Calculated properties

transition-state theory on rev-vdW-DF2//r2SCAN+rVV10 predicts that bis(ethylcyclopentadienyl)ruthenium adsorbed on a full inhibitor layer of (dimethylamino)trimethylsilane (bound by SiMe3(NMe2) → SiC3H9* + C2H6N*; 1.1 per nm²), less one molecule per cell, on Ru(0001), with a quarter layer of O in hcp hollows (2×2) (1.76 nm² cell) (remark: not checked against measurements; with estimated vibrations) has an Arrhenius activation energy of molecular desorption at 250 °C of 1.28 eV, a decadic logarithm of the molecular desorption rate constant in s⁻¹ at 150 °C of 2.0, a decadic logarithm of the molecular desorption rate constant in s⁻¹ at 250 °C of 5.0 and a decadic logarithm of the molecular desorption rate constant in s⁻¹ at 350 °C of 6.9.
transition-state theory on rev-vdW-DF2//r2SCAN+rVV10 gives dicarbonyl(cyclopentadienyl)cobalt adsorbed on a full inhibitor layer of bis(dimethylamino)dimethylsilane (bound by SiMe2(NMe2)2 + H* → SiC4H12N* + C2H7N; 2.1 per nm²) on a-SiO₂ with an OH site density of 4.1 sites/nm² (1.45 nm² periodic slab model) (remark: not checked against measurements; one patch of a glass that a learned potential made; the slab has a lower form; with estimated vibrations) an Arrhenius activation energy of molecular desorption at 250 °C of 0.49 eV, a decadic logarithm of the molecular desorption rate constant in s⁻¹ at 150 °C of 11.3 and a decadic logarithm of the molecular desorption rate constant in s⁻¹ at 250 °C of 12.5.
transition-state theory on HSE06-D3(BJ)//r2SCAN+rVV10 predicts that Hf(NO3)4 adsorbed on a full inhibitor layer of (dimethylamino)trimethylsilane (bound by SiMe3(NMe2) + H* → SiC3H9* + C2H7N; 2.5 per nm²) on a-HfO₂ with an OH site density of 6.7 sites/nm² (1.19 nm² periodic slab model) (remark: not checked against measurements; it binds more strongly between the inhibitors; one patch of a glass that a learned potential made; rates may be too high at low temperature; with estimated vibrations) has an Arrhenius activation energy of molecular desorption at 250 °C of 0.57 eV, a decadic logarithm of the molecular desorption rate constant in s⁻¹ at 150 °C of 10.8, a decadic logarithm of the molecular desorption rate constant in s⁻¹ at 250 °C of 12.1 and a decadic logarithm of the molecular desorption rate constant in s⁻¹ at 350 °C of 13.0.
transition-state theory on r2SCAN+rVV10 gives tricarbonyl(trimethylenemethane)ruthenium adsorbed on a full inhibitor layer of (dimethylamino)dimethyl(octyl)silane (bound by SiMe2(nOct)(NMe2) → SiC12H28N* + ½ H2; 1.1 per nm²), less one molecule per cell, on clean TiN(100) (1.78 nm² periodic slab model) (remark: not checked against measurements; its electronic state is in doubt; with estimated vibrations) an Arrhenius activation energy of molecular desorption at 250 °C of 1.72 eV, a log₁₀ of the Arrhenius prefactor for desorption of the intact molecule, in s⁻¹, at 250 °C of 19.7, a decadic logarithm of the molecular desorption rate constant in s⁻¹ at 150 °C of -0.8, a decadic logarithm of the molecular desorption rate constant in s⁻¹ at 250 °C of 3.1 and a decadic logarithm of the molecular desorption rate constant in s⁻¹ at 350 °C of 5.8.
transition-state theory on r2SCAN+rVV10 predicts that MoO2Br2 adsorbed on a full inhibitor layer of bis(dimethylamino)dimethylsilane (bound by SiMe2(NMe2)2 → SiC4H12N* + C2H6N*; 1.3 per nm²), less one molecule per cell, on bare W(110) (1.48 nm² cell) (remark: not checked against measurements; with estimated vibrations) has an Arrhenius activation energy of molecular desorption at 400 °C of 4.51 eV, a log₁₀ of the Arrhenius prefactor for desorption of the intact molecule, in s⁻¹, at 400 °C of 19.1, a decadic logarithm of the molecular desorption rate constant in s⁻¹ at 250 °C of -24.4, a decadic logarithm of the molecular desorption rate constant in s⁻¹ at 400 °C of -14.7 and a decadic logarithm of the molecular desorption rate constant in s⁻¹ at 550 °C of -8.5.